DFT results

We ran r2SCAN with HSE06 band edges on a rhodium-on-zirconium substitution in monoclinic ZrO$_{2}$ (remark: a further charge may be stable; a charge may not be stable) and found that its q$_{min}$ (lowest stable charge state) is -5 e.

We ran rev-vdW-DF2 on *(CH$_{3}$)$_{3}$CNH$_{2}$ → *CH$_{3}$C(CH$_{2}$)(CH$_{3}$)NH$_{2}$ + *H on NH*-precovered Mo(110), 10.7 NH* nm⁻² (1.12 nm² cell) (remark: this method missed its lab check on clean surfaces' barriers) and found that its activation energy from the adsorbed reactant is 1.17 eV, its transition-state energy relative to the gas-phase reactant is 0.55 eV and its TS energy shift, covered minus clean surface, gas-referenced is 1.25 eV.

We ran r2SCAN+rVV10 on the reaction GaMe3 → GaMe2* + Me* (dissociative adsorption) on clean monoclinic HfO$_{2}$($\bar{1}$11) (1.31 nm² cell) and found that its zero-point energy correction to the adsorption energy before reaction is 0.01 eV and its ZPE(product) − ZPE(separated reactants) is -0.01 eV.

When the reaction Al(CH3)* + H* → Al* + CH4* on Pt(111) is calculated with r2SCAN+rVV10//rev-vdW-DF2 (remark: the same calculation in rev-vdW-DF2 missed its lab check), the activation energy relative to the separately adsorbed reactants is 1.55 eV.